DFT results

r²SCAN predicts that Bi2CdO6 (P-31m, trigonal) has a volumetric mass density of 8.19 g/cc and an energy of cohesion of 3.48 eV atom⁻¹.